r²SCAN predicts that TaCo3Ga2 (P-3m1) has a bulk modulus B0 of 204 GPa.
r²SCAN gives the molybdenum chromium aluminum boride MoCrAl2B2 (Amm2, No. 38) an atomic volume of 10.9 Å³/atom.
r2SCAN+U predicts that MnGe2O6 (P42/mnm) has an elastic shear modulus of 144 GPa and a modulus of elasticity in tension of 363 GPa.
r2SCAN+rVV10 predicts that the potassium tin arsenide KSn3As3 (Pnma, No. 62) has a BTE-calculated LTC along the a axis at 300 K using r2SCAN of 0.79 W m⁻¹ K⁻¹, a κ_lat,b (300 K, BTE, r2SCAN) of 3.29 W m⁻¹ K⁻¹, a κL along c at 300 K (r2SCAN-BTE) of 0.33 W m⁻¹ K⁻¹, a phonon MFP at 50% of cumulative κL at 300 K from the Boltzmann transport equation with r2SCAN of 16.3 nm, an isotopically pure average lattice thermal conductivity at 300 K (r2SCAN, BTE) of 1.50 W m⁻¹ K⁻¹ and a four-phonon scattering fraction for heat-carrying modes at 300 K from the Boltzmann transport equation with r2SCAN of 11.0 %.
derived from displacements and Berry phases for the dielectric response (r2SCAN) predicts that the lithium manganese tin selenide Li2MnSnSe4 (Pc, No. 7) has an average frequency of the IR-active modes of 196 cm^-1.
Boltzmann equation in r2SCAN+rVV10 predicts that In2F3 (C2/m) has an average relative linewidth ⟨Γ/ω⟩ at 300 K from the r2SCAN phonon Boltzmann equation of 9.41 %.
G₀W₀@r2SCAN gives Sc5Si2Sb2 (Cmce) a G0W0 electron lifetime at 2 eV of 4.1 fs, a G₀W₀ IMFP for 2 eV electrons of 0.7 nm, a G₀W₀ IMFP for 5 eV electrons of 0.3 nm, a G0W0 quasiparticle lifetime of holes 2 eV below the Fermi level of 6.9 fs and an inelastic scattering length of holes at 2 eV in the G0W0 approximation of 1.5 nm.
r²SCAN predicts that the silver indium fluoride Ag6InF12 (R-3, No. 148) has a magnetic moment of 0.16 μ_B/atom.
r2SCAN with the gap of HSE06, with independent particles predicts that CuGaSiSe4 (I-4) has a highest principal refractive index n_max (1550 nm) of 2.65.
r²SCAN predicts that Sc2S (Pnma) has a formation energy of -1.33 eV/atom.
HSE predicts that the cadmium zinc sulfide CdZn2S3 (Cc, No. 9) has a magnetic moment of 0.00 μ_B/atom.
r2SCAN with independent particles and G0W0's gap, where absorption reaches 1 per μm predicts that Mg3NiO4 (Pm-3m) (gap: G0W0, wavelength: 248, thickness: 500) has a photon energy at which the absorption coefficient reaches 1 μm⁻¹ of 4.79 eV.
r2SCAN+rVV10 gives ordered Mg0.8Hg0.2S (C2/m, No. 12) a formation energy of -1.38 eV/atom.
HSE gives the thallium iron chloride TlFe2Cl6 (C2/c, No. 15) a calculated direct band gap of 1.44 eV.
AFQMC on the volume (with the RPA's size correction and r2SCAN+rVV10's curve) predicts that RbAlP (C2/m) has an equilibrium volume V0 from auxiliary-field QMC of 25.32 Å³/atom and an AFQMC bulk modulus of 36 GPa.
r2SCAN+rVV10 predicts that ZrHSe (Cm, No. 8) has a formation energy of -1.18 eV/atom.